Simulation summary

Co(40-43) surface (space group P63/mmc), unreconstructed stepped surface, (10-11) terraces with closely spaced top two planes, edge termination second lowest in PBEsol energy, with 6-fold coordinated Co as its least coordinated atom
functional: RPBE on rescaled PBEsol geometries
remark: not checked against measurements
surface formation energy: 2.3 J/m2
measured: Co (phase not stated): mean surface energy = 2.282 J/m² (high temperature, printed temperature unit doubtful)

T-phase (P42/nmc) Hf0.5Zr0.5O2 (101) film with 3 layers of metal ions and vacuum on both sides, planes indexed in a 3.6 × 3.6 × 5.2 Å lattice, alternating hafnium and zirconium planes, 2 F replacing oxygen at each of 4 site(s) per 45 Å² per face
functional: one-shot HSE06 on r2SCAN+rVV10 orbitals and geometries
remark: not checked against measurements; it may have no barrier to the lower form; only metastable
surface formation energy (mean of both faces, relative to the crystal and free HF and H2O at 0 K): -0.6 J/m2
energy with respect to the bulk monoclinic (P21/c) phase and isolated HF and H2O molecules at 0 K: -158.8 meV per cation

free-standing (101)-oriented anatase TiO2 film (I41/amd, 4 cation layers thick), 2×1 cell, 1 × (O → 2 Cl) on each face, 39 Å² cell
functional: one-shot HSE06 on r2SCAN+rVV10 orbitals and geometries
remark: not checked against measurements
surface formation energy (mean of both faces, relative to the crystal and free HCl and H2O at 0 K): 0.3 J/m2
E_sub per substitution of 2 Cl for one O on the pristine slab, using HCl and producing H2O (negative when energetically favoured): -0.704 eV
ionization potential change ΔI compared with the bare slab (bulk valence band top to vacuum level, both faces averaged): 1.05 eV

free-standing (210) slab of antipolar orthorhombic (Pbca) ZrO2 with 8 cation layers, top and bottom surfaces each with 6 H2O added per 74 Å², Miller indices of the 10.1 × 5.3 × 5.1 Å cell
functional: r2SCAN+rVV10
remark: this method missed its lab check
surface formation energy (mean of both faces, relative to the crystal and free H2O at 0 K): -0.3 J/m2
adsorption energy per H2O relative to the bare film (negative if favorable): -1.663 eV

unsupported 6-cation-layer (010) slab cleaved from ferroelectric o-HfO2 (Pca21), c as the polar axis, uptake of 2 NH3 per surface in a 26 Å² cell
functional: r2SCAN+rVV10
remark: not checked against measurements
surface formation energy (mean of both faces, relative to the crystal and free NH3 at 0 K): 0.5 J/m2
total energy referenced to the bulk monoclinic (P21/c) crystal and isolated NH3 molecules at T = 0 K: 185.3 meV per cation

Pt(401) surface (space group Fm-3m), vicinal to (100), no surface reconstruction
functional: PBEsol
remark: not checked against measurements
surface formation energy: 2.3 J/m2
measured: Pt (Fm-3m): mean surface energy = 2.28 J/m² (polycrystal)

theta-Al2O3 (010) slab model (space group C2/m, 10 cation layers, no substrate), top and bottom surfaces each with 3 HF added per 64 Å², Miller indices of the 11.8 × 2.9 × 5.6 Å cell
functional: r2SCAN on r2SCAN+rVV10 geometries
remark: not checked against measurements
surface formation energy (mean of both faces, relative to the crystal and free HF at 0 K): 0.2 J/m2
0 K formation energy E_f relative to bulk corundum (R-3c) and HF(g): 86.6 meV per cation
energy of the bulk phase the film was cut from, relative to α (corundum, R-3c): 54.6 meV per cation
adsorption energy per HF relative to the bare film (negative if favorable): -2.332 eV

W(701) surface (space group Im-3m), vicinal to (100), no surface reconstruction
functional: r2SCAN+rVV10 on rescaled PBEsol geometries
remark: not checked against measurements
surface formation energy: 4.7 J/m2
measured: W (bcc, Im-3m): mean surface energy = 2.8 J/m²